First-principles data

r²SCAN+rVV10 predicts that the etch step (*O)SiCl3 + Cl2(g) → *OCl + SiCl4(g) (Cl2 breaking the last Si-O back bond; once the site has reacted with 2 HCl) on α-cristobalite SiO2(101) with 4.9 single silanols per nm² (1.63 nm² cell) has a pre-reaction highest occupied energy level of the slab with respect to vacuum of -8.18 eV, a position of the slab's lowest empty level prior to reaction, with the vacuum level set to zero of -1.56 eV, a highest occupied energy level of the slab relative to vacuum after the reaction step and removal of any gaseous product of -7.70 eV and a lowest unoccupied orbital energy ε_LUMO of the slab relative to E_vac (post-step, any volatile product removed) of -3.62 eV.